Crystal  Case  Theory  Remark  Log10 of the net rate per site in s⁻¹, ignoring competing reactions (150 °C)  Log10 of the net rate per site in s⁻¹, ignoring competing reactions (250 °C)  Log10 of the net rate per site in s⁻¹, ignoring competing reactions (350 °C)  Log10 of the net rate per site in s⁻¹, ignoring competing reactions (450 °C)
methylated amorphous SiO2 (a model of SiOCH), with 2.8 Si-CH3 and 1.4 OH per nm²  reaction O-H* + RuCpEt(CO)2 → O-Ru(C5H5)(CO)2* + C2H6 (RuCpEt(CO)2 = dicarbonyl(cyclopentadienyl)(ethyl)ruthenium), 1.45 nm² cell, gas at 10 Pa  transition-state theory on HSE06-D3(BJ)//r²SCAN+rVV10  r2SCAN+rVV10 missed its lab check on sticking probabilities; a lower path may exist; one patch of a glass that a learned potential made; the slab may have a lower form; with estimated vibrations  -10.8  -9.0  -7.8  -6.8
non-crystalline Si3N4 with 4.3 NH2 and 4.3 NH groups per square nanometre and MoF5 grafted onto N by reaction of MoF6 with a surface N-H group (HF released)  reaction MoF5* + H2 → MoHF4* + HF, 1.16 nm² surface unit cell, gas-phase pressure of 10 Pa  transition-state theory on optB88-vdW//r²SCAN+rVV10  not checked against measurements; its edge-sharing tetrahedra may be unusually reactive; one patch of a glass that a learned potential made; the precursor's own reaction is doubtful; the saddle may be that of another motion; the slab has a lower form  -14.2  -10.4  -7.9  -6.2